DFT results

Within r2SCAN meta-GGA, the molybdenum boride Mo3B (#62) is found to have a formation energy from the elements of -0.17 eV/atom.
the bismuth ruthenium fluoride BiRuF7 (#58) (without spin polarization) was studied in r2SCAN+rVV10, where its formation energy from the elements equals -2.18 eV/atom.